First-principles data

| crystal | space group | functional | mean atomic volume [Å^3/atom] |
|---|---|---|---|
| Tl4SrV2O8 | I41/a, #88 | r²SCAN+rVV10 | 18.7 |